First-principles data

Task: estimate the PBE+D3(BJ) result for the La2GaAlO6(11-20) surface (R-3, no. 148) (5.4 Å thick film) (remark: doubtful: it includes the strain energy of another functional's geometry).
Answer: surface energy 1.41 J/m²

Task: estimate the PBE+D3(BJ) result for the Ba2CuO3(001) surface (Immm, no. 71) (19.4 Å thick film) (remark: doubtful: it includes the strain energy of another functional's geometry).
Answer: surface energy 0.64 J/m²

Q: What does PET-OMat-S (machine-learned potential) give for the (110) surface of Mn2CoPd (P4/mmm) (6.2 Å film)?
A: The surface energy is 1.80 J/m².

Q: What does DFT-PBEsol give for the MnP-type NiGe(100) surface (7.9 Å thick film)?
A: The surface energy is 2.02 J/m².

Task: estimate the PET-OMat-S (machine-learned potential) result for the (10-10) surface of Zr2NbN3 (P-3m1) (11.1 Å film).
Answer: surface energy 2.16 J/m²

Q: What does MACE-MPA-0 (machine-learned potential) give for the CuO(101) surface (P42/mmc, no. 131) (10.1 Å thick film)?
A: The surface energy is 0.54 J/m².

Q: What does DFT-PBEsol give for the (110) surface of anatase TiO2 (I41/amd) (6.7 Å film)?
A: The surface energy is 1.38 J/m².
In the lab, TiO2 (anatase, I41/amd) shows a mean surface energy of 0.74 J/m² (anhydrous surface).

Task: estimate the DFT-PBE result for the (010) surface of GeSiO4 (Cmmm) (9.2 Å film) (remark: doubtful: it includes the strain energy of another functional's geometry).
Answer: surface energy 1.00 J/m²